compound  space group  functional  remark  result
V₁₂IrGe₃  Pmmm  r2SCAN meta-GGA  51% if the elements aren't told apart  area fraction of the dominant facet family in the Wulff shape 18 %
Ti₂V₂C₃  C2/m  r²SCAN+rVV10  -  mass density 5.17 g cm⁻³; energy relative to competing phases -7 meV per atom; cohesive energy E_c 6.95 eV atom⁻¹; density of states at the Fermi level 0.38 per eV per atom
Sc₅Si₂Te₂  Cmce  r2SCAN meta-GGA  -  cell volume per atom 21.4 Å³ per atom
TlSbO₃  R3̄  derived from a search for surface states (r²SCAN)  -  bulk bandgap retention at the surface with a semilocal functional 99 %